InGaZnO4 (R3m) with Ce on 11.1% of the Zn sites (1.4×10²¹ cm⁻³), crystal with Ga and Zn in separate layers, periodic array of neutral dopants, at the undoped r2SCAN lattice, no spin-orbit coupling
functional: LAK on r2SCAN geometries
remark: not checked against measurements
dopant-induced VB edge shift (host-core reference): -0.190 eV
Bloch character retained by the valence band edge: 79 %
cerium character of the valence band edge: 0.4 %
VB edge exchange splitting (minority spin minus majority spin): 0.001 eV
CBM shift upon doping, with host-core alignment: 0.047 eV
band-unfolding weight of the CBM state: 94 %

S-doped 4H-SiC (P6₃mc, 1.56% of Si sites substituted, 7.6×10²⁰ cm⁻³), dopants neutral and periodically repeated, site with 4 C nearest neighbours (hexagonal), cell held at the undoped r2SCAN lattice, Wyckoff site symmetry m, SOC off
functional: HSE06 on r2SCAN geometries
remark: not checked against measurements; another form is close in energy, and other methods may prefer it
dopant-induced VB edge shift (host-core reference): 0.034 eV
Bloch character retained by the valence band edge: 88 %
sulfur character of the valence band edge: 3.6 %
CBM shift upon doping, with host-core alignment: -0.025 eV
band-unfolding weight of the CBM state: 70 %
proportion of the CBM wavefunction residing on S: 5.6 %